First-principles data

NaPt3O4 in No. 223 | GGA-PBE | mass density: 11.71 g/cc | energy relative to competing phases: -15 meV/atom | cohesive energy Ec: 4.51 eV per atom | DOS at EF: 0.20 per eV per atom
Cu2SiP2 in No. 122 | r²SCAN | cell volume per atom: 15.7 Å3/atom
CaRu2P2 in No. 139 | r²SCAN | cell volume per atom: 16.2 Å3/atom
Li3NdBi2 in P-3m1 | the free ion's multiplets | theoretical free-ion effective moment per f ion at 300 K: 3.7 μB